Simulation summary

bare TiC(100), ordered monolayer of the carboxylic acid C9H18O2 (R-COOH → RCOO* + ½ H2, R = octyl), 5.36 molecules per nm², 1 per cell by rev-vdW-DF2 (remark: this kind of calculation missed its lab check) -> monolayer thickness (from the uncoated surface's top atom to the molecules', not counting H) 12.0 Å
OH-terminated amorphous InGaZnO4 (6.9 OH nm⁻²), C atom (in C6H19N3OTa; bonded to 3 H and N; one of 6 alike) of the adsorbed product of the step O-Ta(NMe2)4* + H2O → O-Ta(NMe2)3(OH)* + HNMe2 (earlier: Ta(NMe2)5 binds at O-H and loses NMe2 as HNMe2), adsorbate coverage of 0.86 per nm² by r²SCAN+rVV10 (remark: one small patch, and a learned potential made the glass; the surface is metastable, as it has a lower form; the product may have lower forms) -> shortest bond length C-H 1.09 Å, longest bond length C-H 1.10 Å, bond length C-N 1.48 Å, height above the adsorbate-free surface's top heavy atom 0.8 Å
transition state of the gas-phase silylation Ir(acac)(cod) + SiH2Cl2 → Ir(SiHCl2)(cod) + Hacac, singlet path, step 1 of 2; Hacac: acetylacetone (enol), acac: acetylacetonate, cod: 1,5-cyclooctadiene by ωB97X-D3(BJ) -> magnitude of the imaginary frequency 86 cm-1, Ir-H distance (additional bond between the two reactants) 2.09 Å, Ir-H Mayer bond order (additional bond between the two reactants) 0.12, total Hirshfeld charge on the first reactant's atoms 0.06 e
elementary step H2* → 2 H* on the Al/Ir-terminated (110) surface of IrAl bearing 8.8 preadsorbed Cl per nm², 1.02 nm² of surface per periodic cell by r²SCAN+rVV10//rev-vdW-DF2 (remark: not checked against measurements; the surface itself rearranges) -> reaction energy (each species adsorbed separately) -0.52 eV
amorphous oxide with a metal composition of In:Ga:Zn = 2:1:2, O atom (bonded to 1 In and 2 Zn; 3.78 Å from the defect) at an O vacancy with one H 3.5 Å away (charge -1; as H on metal; the missing O was bonded to 2 In and 1 Zn; the metals nearest to the vacant site are In at 1.6 Å, Zn at 1.7 Å, Zn at 1.8 Å, In at 3.6 Å and Zn at 4.0 Å) by r²SCAN (remark: such values missed their lab check; a learned potential made the glass; metals trap two of the electrons, and in HSE06 such forms are almost never as stable as charge +1) -> quadrupole coupling C_Q of ¹⁷O 4.86 MHz, field-gradient asymmetry η 0.83
α-cristobalite SiO2(101) with 4.9 single silanols per nm², gain peak (mostly the O-H stretch of OH bonded to Hf) in the infrared difference spectrum (after less before, reacting groups only, field normal to the surface, 20 cm-1 line width) of the step Hf-O-H* + InMe3 → Hf-O-InMe2* + CH4 (earlier: HfCl4 binds at O-H and loses Cl as HCl, then H2O replaces the grafted group's Cl with OH, releasing HCl (three times)), 1.6 nm² cell by r²SCAN+rVV10 (remark: such values missed their lab check in r2SCAN+rVV10; the product may have lower forms) -> harmonic wavenumber 3855 cm-1
3C-gallium phosphide, tantalum-on-gallium substitution, net spin moment: 0 μB for charge +2, 1 μB for charge +1 by r²SCAN (remark: such values missed their lab check) -> relaxation energy (charge +2, from the geometry of charge +1) 0.11 eV, Huang Rhys factor (charge +2, from the geometry of charge +1) 4.2, effective phonon energy (charge +2, along the +2/+1 configuration coordinate) 24 meV, relaxation energy (charge +1, from the geometry of charge +2) 0.12 eV, Huang Rhys factor (charge +1, from the geometry of charge +2) 4.2, effective phonon energy (charge +1, along the +2/+1 configuration coordinate) 25 meV
hydrogen-free a-SiOC containing 9 at.% carbon (Si42C10O64 cell), reaction Si-C + HCl → Si-Cl + H-C of one molecule with one Si-C bond, scissile bond 1.88 Å, one site picked for a low-lying TS, Si reaction center bound to 2 O and 2 C, departing C bound to 4 Si at 87°, 109° and 139° from the scissile bond by r²SCAN on r²SCAN+rVV10 geometries (remark: not checked against measurements; the glass is a bond-switching model) -> energy of the molecule beside the bond before it reacts (relative to the free gas and the empty glass) -0.19 eV